DFT results

- *NH2N → *NHN + *H over Ir(211): RPBE//rev-vdW-DF2 E_TS − E_IS, with the adsorbed reactant as initial state 0.95 eV
- alpha-quartz SiO2 (space group P3221), interstitial N, in its lowest form at each charge: HSE06 (remark: not checked against measurements) relaxation volume in charge state 0 10.9 Å³
- interstitial O in amorphous Ga-Zn oxide (Ga:Zn = 2:1), at a site where it rests at charge 0 as a peroxide ion, with O bonded to Ga at 1.89 Å, Zn at 2.22 Å, and O bonded to Ga at 1.86 Å, Zn at 2.05 Å, Fermi level at the conduction band minimum, against ½O2: r²SCAN (remark: a learned potential made the glass; not checked against measurements, and a related check on crystals missed; one site in one model) formation energy in charge state 0 0.92 eV, formation energy in charge state -2 -1.99 eV
- Al(C2H5)3* dissociation to Al(C2H5)2* + C2H5* on Sc-precovered Al3Sc(111) (Al/Sc termination, 10.3 Sc adatoms nm⁻²), simulation cell of 1.16 nm² in the surface plane: rev-vdW-DF2 (remark: this method missed its lab check on clean surfaces' barriers; the surface itself rearranges; the saddle has no imaginary mode on a rigid slab; the program warned about an electronic state) E_TS − E_IS, with the adsorbed reactant as initial state 0.65 eV